{"formula": "Th₄NiN₄", "sg": "I4/mmm, #139", "case": "(112)-oriented surface, spin-unpolarized", "xc": "r2SCAN", "WF [eV]": 2.39}